{"formula": "a free-standing (011) film of 8 cation layers cut from monoclinic (P21/c) HfO2", "case": "with 3 NH3 taken up on each face per 37 Å² cell", "xc": "r²SCAN+rVV10", "remark": "not checked against measurements; sensitive to the arrangement of H", "mean bond length of NH2 bound to 1 cation (at the face with the lower vacuum level) [Å]": 2.18, "mean Bader charge of NH2 bound to 1 cation (at the face with the lower vacuum level) [e]": -0.67, "mean bond length of NH3 bound to 1 cation (at the face with the lower vacuum level) [Å]": 2.39, "mean Bader charge of NH3 bound to 1 cation (at the face with the lower vacuum level) [e]": 0.03, "mean bond length of O bound to 3 cations (at the face with the lower vacuum level) [Å]": 2.10, "mean Bader charge of O bound to 3 cations (at the face with the lower vacuum level) [e]": -1.31}
{"formula": "freestanding ZrO2 membrane with (100) faces and 8 cation layers, derived from the tetragonal P42/nmc polymorph", "case": "indexed on a 3.6 × 3.6 × 5.2 Å cell, with 1 NH3 taken up on each face per 37 Å² cell", "xc": "r²SCAN+rVV10", "remark": "not checked against measurements; it may have no barrier to the lower form; sensitive to the arrangement of H; only metastable", "mean bond length of NH2 bound to 1 cation (at the face with the higher vacuum level) [Å]": 2.04, "mean Bader charge of NH2 bound to 1 cation (at the face with the higher vacuum level) [e]": -0.57, "mean bond length of O bound to 3 cations (at the face with the higher vacuum level) [Å]": 2.10, "mean Bader charge of O bound to 3 cations (at the face with the higher vacuum level) [e]": -1.32, "mean bond length of OH bound to 1 cation (at the face with the higher vacuum level) [Å]": 1.98, "mean Bader charge of OH bound to 1 cation (at the face with the higher vacuum level) [e]": -0.65}
{"formula": "10-cation-layer free-standing (11-20) slab of hexagonal wurtzite AlN (P63mc)", "case": "with 3 H2O taken up on each face per 27 Å² cell", "xc": "r²SCAN+rVV10", "remark": "not checked against measurements", "mean bond length of NH2 bound to 1 cation (at the surface) [Å]": 1.81, "mean Bader charge of NH2 bound to 1 cation (at the surface) [e]": -0.78, "mean bond length of NH3 bound to 1 cation (at the surface) [Å]": 1.95, "mean Bader charge of NH3 bound to 1 cation (at the surface) [e]": -0.03, "mean bond length of O bound to 2 cations (at the surface) [Å]": 1.72, "mean Bader charge of O bound to 2 cations (at the surface) [e]": -1.64}
{"formula": "6-cation-layer free-standing (10-10) slab of hexagonal wurtzite GaN (P63mc)", "case": "2×1 cell, with 1 NH3 taken up on each face per 33 Å² cell", "xc": "r²SCAN+rVV10", "remark": "not checked against measurements", "mean bond length of NH2 bound to 1 cation (at the surface) [Å]": 1.88, "mean Bader charge of NH2 bound to 1 cation (at the surface) [e]": -0.57}